DFT results

Crystal, Space group, Case, Functional, Computed bandgap energy [eV]
MgCdZnTe3, Imm2, "(010) surface, 11.2 Å film", HSE06 hybrid DFT, 2.54
Ba2SrTaO6, C2/m, -, HISS, 0.00
BeZnS2(100) slab, Pna21, 6.2-Å-thick slab, SCAN+rVV10, 3.62
CaHgO2, R-3m, -, HSE12, 4.29